monoclinic Ca3GeO8Sr3 (C2/m, No. 12) | AM05 (remark: doubtful: it includes the strain energy of another functional's geometry) | energy of mixing from Ca6GeO8 and Sr6GeO8 in the Fm-3m structure: 29.73 meV/atom